Formula, Space group, Functional, Remark, Formation energy referenced to the R-3 phases of AgBiO3 and NaBiO3 [meV/atom]
Bi2AgNaO6, "R3, No. 146", r2SCAN, doubtful: it includes the strain energy of another functional's geometry, 1.293